- zinc-blende GaAs (space group F4̄3m), +1.2% uniaxial deformation along [110]: PET-OMat-S (machine-learned potential) energy relative to the unstrained cell 1.002 meV/atom, uniaxial stress, positive in tension 1.134 GPa
- cubic CaF₂, under biaxial strain of +2% in the (111) plane: PET-OMat-S (machine-learned potential) energy relative to the unstrained cell 4.061 meV/atom, mean in-plane stress, positive in tension 2.256 GPa
- rock-salt PbSe, under biaxial strain of +2.25% in the (001) plane: PET-OMAD-S (machine-learned potential) energy relative to the unstrained cell 10.84 meV/atom, mean in-plane stress, positive in tension 2.561 GPa
- In₂GaN₃ (space group P3̄m1), under biaxial strain of +2% in the (0001) plane: MACE-MPA-0 (machine-learned potential) energy relative to the unstrained cell 10.66 meV/atom, mean in-plane stress, positive in tension 6.900 GPa
- Sn₂GeSi (space group P4̄m2), +3% [001] uniaxial strain, lateral dimensions fixed: GFN1-xTB (tight binding) energy relative to the unstrained cell 6.464 meV/atom, uniaxial stress, positive in tension 2.425 GPa
- cubic Nb₃Sn, under biaxial strain of +1.5% in the (001) plane: r²SCAN (remark: doubtful) energy relative to the unstrained cell 1.089 meV/atom
- MgCdS₂ (space group P4̄m2), (001)-plane biaxial strain: +3%, cell clamped out of plane: PET-OMAD-S (machine-learned potential) energy relative to the unstrained cell 15.34 meV/atom, mean in-plane stress, positive in tension 3.283 GPa
- Mg2Si (space group Fm-3m), -0.5% biaxial strain in the (110) plane: r²SCAN energy relative to the unstrained cell 0.477 meV/atom, mean in-plane stress, positive in tension -0.731 GPa
- halite (NaCl), under biaxial strain of -1.5% in the (001) plane: GGA-PBEsol energy relative to the unstrained cell 2.795 meV/atom, mean in-plane stress, positive in tension -1.079 GPa
- zincite (ZnO), under biaxial strain of -0.5% in the (0001) plane: RPBE energy relative to the unstrained cell 0.489 meV/atom, mean in-plane stress, positive in tension -1.221 GPa
- BN (space group P-6m2), -4.5% biaxial strain in the (0001) plane, other dimensions held: rev-vdW-DF2 energy relative to the unstrained cell 137.4 meV/atom, mean in-plane stress, positive in tension -60.78 GPa
- wurtzite ZnS (space group P6₃mc), (0001)-plane biaxial strain: +2.25%, cell clamped out of plane: GGA-PBEsol energy relative to the unstrained cell 8.973 meV/atom, mean in-plane stress, positive in tension 3.848 GPa
- CaZn₂Sb₂ (space group P3̄m1), under biaxial strain of -0.5% in the (0001) plane: SevenNet-l3i5 (machine-learned potential) energy relative to the unstrained cell 0.293 meV/atom, mean in-plane stress, positive in tension -0.358 GPa
- hexagonal La₂O₃ (space group P3̄m1), -3.6% uniaxial deformation along [0001]: PET-MAD-S 1.6 (machine-learned potential) energy relative to the unstrained cell 5.281 meV/atom, uniaxial stress, positive in tension -3.007 GPa
- Li₂O (space group Fm3̄m), under biaxial strain of -2% in the (001) plane: rigid-ion Morse (force field) energy relative to the unstrained cell 3.589 meV/atom, mean in-plane stress, positive in tension -3.535 GPa
- GaBP₂ (space group P3m1), (0001)-plane biaxial strain: +3%, cell clamped out of plane: GGA-PBE energy relative to the unstrained cell 21.63 meV/atom, mean in-plane stress, positive in tension 6.662 GPa
- antifluorite Na₂Se, -1.5% uniaxial deformation along [001]: GGA-PBEsol energy relative to the unstrained cell 0.781 meV/atom, uniaxial stress, positive in tension -0.583 GPa
- hexagonal La2O2S (space group P-3m1), +1.5% biaxial strain in the (0001) plane: PET-OMAD-S+D3(BJ) (machine-learned potential) energy relative to the unstrained cell 4.470 meV/atom, mean in-plane stress, positive in tension 2.562 GPa
- B2 CoAl (space group Pm-3m), -1.6% biaxial strain in the (001) plane: EAM (force field) energy relative to the unstrained cell -0.762 meV/atom, mean in-plane stress, positive in tension 3.563 GPa
- half-Heusler ScNiSb, +2.4% uniaxial deformation along [001]: GGA-PBEsol energy relative to the unstrained cell 5.735 meV/atom, uniaxial stress, positive in tension 4.172 GPa
- NaCl-type SrSe, under biaxial strain of -1.2% in the (001) plane: PET-OMat-S (machine-learned potential) energy relative to the unstrained cell 2.866 meV/atom, mean in-plane stress, positive in tension -1.275 GPa
- rock-salt SrTe (space group Fm-3m), +1.2% biaxial strain in the (111) plane: LDA energy relative to the unstrained cell 1.436 meV/atom, mean in-plane stress, positive in tension 0.710 GPa
- rock-salt PbTe (space group Fm3̄m), (001)-plane biaxial strain: +2.25%, cell clamped out of plane: GGA-PBEsol energy relative to the unstrained cell 12.56 meV/atom, mean in-plane stress, positive in tension 2.516 GPa
- BaMg₂Sb₂ (space group P3̄m1), under biaxial strain of +1.6% in the (0001) plane: GGA-PBEsol energy relative to the unstrained cell 3.987 meV/atom, mean in-plane stress, positive in tension 1.244 GPa